* ordered Hf0.75Zr0.25O2 (I-42m, no. 121), Nb_Hf (site 2 of 2), 1 in every 12 substituted: r²SCAN total spin moment per cell 1 μ_B
* CsRbBr2F2 (I4mm), Ba substituting for Rb, 1 in 5: r²SCAN total spin moment per cell 1 μ_B, largest single-site spin moment (m_max) 0.444 μ_B
* Hg3AsS4Br (P6_3mc, no. 186), In_Hg, 1 in every 12 substituted: r2SCAN+D4 (remark: doubtful) total spin moment per cell 0.111 μ_B, largest single-site spin moment (m_max) 0.029 μ_B
* delafossite CuAlO2 (R-3m), Co substituting for Cu, 1 in 16: r²SCAN total spin moment per cell 2 μ_B, largest single-site spin moment (m_max) 1.887 μ_B
* Zn2TiO4 (P4_322, no. 95), Bi_Zn (6-fold site), 1 in every 8 substituted: PBEsol (remark: doubtful) total spin moment per cell 0.497 μ_B, largest single-site spin moment (m_max) 0.114 μ_B
* Ca4Al5NiO13 (P-42c, no. 112), middle pair: r2SCAN+rVV10 total spin moment per cell 6 μ_B, largest single-site spin moment (m_max) 1.974 μ_B
* In6N4PAs (P3m1, no. 156), neutral V_In (site 3 of 6), 36 atoms/cell: PBEsol (remark: doubtful) total spin moment per cell 0.253 μ_B, largest single-site spin moment (m_max) 0.047 μ_B
* ScAg3As2O7N (Cm, no. 8), near configuration: r2SCAN+rVV10 total spin moment per cell 2 μ_B, largest single-site spin moment (m_max) 0.817 μ_B
* Ag2BC11F10 (Cm, no. 8), middle pair: rVV10 total spin moment per cell 0.000 μ_B, largest single-site spin moment (m_max) 0.163 μ_B
* GaAl5PAs5 (R3, no. 146), neutral V_As (site 3 of 3), 24 atoms/cell: LDA (remark: doubtful) total spin moment per cell 0.388 μ_B, largest single-site spin moment (m_max) 0.045 μ_B
* CdZrF6 (Fm-3m, no. 225), neutral F_i, 32 atoms/cell: LDA total spin moment per cell 1 μ_B, largest single-site spin moment (m_max) 0.712 μ_B
* Ga3NPAs (P3m1, no. 156), neutral V_Ga (site 4 of 6), 36 atoms/cell: r2SCAN+D3(BJ) (remark: doubtful) total spin moment per cell 1 μ_B